DFT results

Task: estimate the rev-vdW-DF2//r2SCAN+rVV10 result for the reaction RuCpEt(CO)2 → Ru(C5H5)Et(CO)* + CO* (RuCpEt(CO)2 = dicarbonyl(cyclopentadienyl)(ethyl)ruthenium) at a full inhibitor layer of acetylacetone (enol) (bound by Hacac → C5H7O2* + ½ H2; 3.4 per nm²), less one molecule per cell, on bare TiN(100) (1.78 nm² cell) (remark: not checked against measurements; its electronic state is in doubt).
Answer: E(adsorbed products) − E(separated reactants) 0.95 eV

Task: estimate the transition-state theory on ωB97M-V//r2SCAN+rVV10 result for the reaction O-H* + TiI4 → O-TiI3* + HI at a full inhibitor layer of (dimethylamino)trimethylsilane (bound by SiMe3(NMe2) + H* → SiC3H9* + C2H7N; 2.8 per nm²), less one molecule per cell, on OH-terminated amorphous SiO₂ (4.1 OH nm⁻²) (1.45 nm² surface unit cell, gas-phase pressure of 10 Pa) (remark: not checked against measurements; one patch of a glass that a learned potential made; the slab has a lower form; with estimated vibrations).
Answer: log10(r_net / s⁻¹) per site at 250 °C, competing reactions neglected -2.4, log10(r_net / s⁻¹) per site at 400 °C, competing reactions neglected -2.1 and log10(r_net / s⁻¹) per site at 550 °C, competing reactions neglected -1.8

Q: What does rev-vdW-DF2//r2SCAN+rVV10 give for the reaction OctPO3H2 → C8H18O3P* + H* (by O-H scission; OctPO3H2 = octylphosphonic acid) on OH-terminated amorphous HfO₂ (6.7 OH nm⁻²) (in-plane cell area 2.39 nm²) (remark: not checked against measurements; one patch of a glass that a learned potential made)?
A: The E(adsorbed products) − E(separated reactants) is -2.55 eV.

Task: estimate the rev-vdW-DF2//r2SCAN+rVV10 result for HfCl4 adsorbed on a full inhibitor layer of octylphosphonic acid (bound by OctPO3H2 → PC8H18O3* + ½ H2; 5.4 per nm²) on W(110) (clean surface) (in-plane cell area 1.48 nm²) (remark: not checked against measurements).
Answer: adsorption energy of the intact molecule, negative when bound -0.44 eV

Task: estimate the RPBE//r2SCAN+rVV10 result for the reaction Co(CO)3(NO) → Co(CO)2(NO)* + CO* on Ru(0001) (clean surface) (in-plane cell area 1.01 nm²) (remark: r2SCAN+rVV10 missed its lab check on barriers; the saddle may be that of another motion).
Answer: activation barrier from the adsorbed state -0.08 eV and ETS − E(separated reactants) -1.49 eV

Q: What does transition-state theory on optB88-vdW//r2SCAN+rVV10 give for H2O adsorbed on a full inhibitor layer of thiophene (bound by thiophene → C4H3S* + ½ H2; 4.7 per nm²) on Cu(111) (clean surface) (in-plane cell area 1.48 nm²) (remark: r2SCAN+rVV10 missed its lab check on layers' densities and losses; includes a rearrangement of the surface; the reference surface relaxed to a lower form)?
A: The log10(k_des/s⁻¹) for molecular desorption at 150 °C is 12.9.